Simulation summary

Formula & Symmetry & Case & Method & D(E) averaged from about 0.2 eV below to about 0.2 eV above EF [states/eV per atom] & Strain energy [meV per atom] & Uniaxial tensile stress (negative in compression) [GPa] \\
\hline
Pt3Ag2Cu & P-3m1 & uniaxially strained by +1% along [11-20] & DFT-PBEsol & 0.422 & 1.155 & 2.384 \\